oxygen-deficient Al-doped rutile TiO2 (2 Ti-site Al and 1 O vacancy in 16 f.u.) (most stable configuration found, (100)-oriented film pseudomorphic on RuO2, P1 symmetry, axes of the ideal rutile cell) was studied in PBEsol on r2SCAN+rVV10 geometries (remark: not checked against measurements; the rutile cell can't hold a distortion that may lower it), where its site-averaged aa component of the Al Born effective charge tensor equals 4.01 e, its average Born effective charge of Al along the b axis equals 3.99 e, its site-averaged BEC of Al along c equals 3.53 e, its site-averaged aa component of the Ti Born effective charge tensor equals 5.60 e, its average Born effective charge of Ti along the b axis equals 5.54 e and its site-averaged BEC of Ti along c equals 6.38 e. rutile TiO2 with 2 Al for Ti and 1 O vacancy in 8 formula units (lowest arrangement found, (001) film at 0% biaxial strain, space group Cm, the ideal rutile cell's axes a ≤ b) was studied in PBEsol on r2SCAN+rVV10 geometries (remark: not checked against measurements), where its site-averaged aa component of the Al Born effective charge tensor equals 3.45 e, its average Born effective charge of Al along the b axis equals 3.45 e, its site-averaged BEC of Al along c equals 3.51 e, its site-averaged aa component of the Ti Born effective charge tensor equals 5.19 e, its average Born effective charge of Ti along the b axis equals 5.19 e and its site-averaged BEC of Ti along c equals 6.38 e.